Simulation summary

* Xe (xenon) in #229: r²SCAN+D3(BJ) energy relative to the fcc structure 7.91 meV/atom